According to r2SCAN, BaW2O6 (space group P-31m) has an E_f of -2.43 eV atom⁻¹. At the N12 level, LaSnO2Br (space group Fmm2) (remark: doubtful: it includes the strain energy of another functional's geometry) shows an E_f of -2.29 eV atom⁻¹.